Calculated properties

| formula | symmetry | method | result |
|---|---|---|---|
| orthorhombic LiEuBS₃ | Pnma | r²SCAN | magnetic moment 1.2 μB per atom |
| monoclinic CaAg₂AlF₈ | P2/m | r²SCAN | field gradient Vzz (Al) -0.69 ×10²¹ V/m²; field gradient's asymmetry (Al) 0.64; quadrupole coupling size (Al) 2.44 MHz; highest NQR line (Al) 0.686 MHz |
| hexagonal Ti₃Pd₂In₃ | P-62m | r²SCAN | bulk modulus 119 GPa |
| monoclinic CrV₃O₉ | C2/c | r²SCAN+U | mean spins with what they induce (Cr) 3 μB |
| Ti8Si | I4/mmm | r²SCAN | unscreened plasma energy of free electrons 2.89 eV; least unscreened plasma energy over polarisations 2.83 eV; lowest plasmon 17.52 eV; plasmonic quality −ε1/ε2 at 633 nm 0.12; sunlight absorbed by an opaque piece 39 %; daylight through a 10 nm film 24 % |
| tetragonal Cu₂FeSiSe₄ | I-42m | r²SCAN | formation energy -0.4 eV per atom |
| tetragonal MoNi₉Si₂ | P4/mmm | r²SCAN | colour CIELAB (L*) 84; colour CIELAB (a*) -1; colour CIELAB (b*) 4; colour CIELAB (C*) 4 |
| monoclinic Cs₃NpSn₂Te₆ | C2/m | r²SCAN+rVV10 | sizes of spin moments (with spin-orbit coupling, Np) 3.11 μB |